We ran r2SCAN+rVV10 on the band of the antisymmetric Si-H stretch of SiH3 bonded to Si (2 modes per cell) at the reacting site after the step Si2H6(g) → Si2H5* + H* (at the two atoms of one dimer (bare Si and bare Si)) on otherwise H-terminated Si(001)-2×1 (simulation cell of 2.4 nm²) (remark: the product may have lower forms) and found that its harmonic wavenumber of the band's lowest mode is 2209 cm-1, its harmonic wavenumber of the band's highest mode is 2220 cm-1, its harmonic wavenumber (as seen by a field normal to the surface) is 2211 cm-1 and its harmonic wavenumber (as seen by a field parallel to the surface) is 2218 cm-1.
We ran r2SCAN+rVV10 on the band of the torsion of OH bonded to Si (2 modes per cell) at the reacting site after the step O-H* + Hf(OMe)4 → O-Hf(OMe)3* + MeOH on alpha-cristobalite SiO₂ (101) surface carrying 4.9 × 10¹⁴ single silanols/cm² (simulation cell of 1.6 nm²) (remark: such values missed their lab check in r2SCAN+rVV10; the product may have lower forms) and found that its harmonic wavenumber of the band's lowest mode is 778 cm-1 and its harmonic wavenumber of the band's highest mode is 794 cm-1.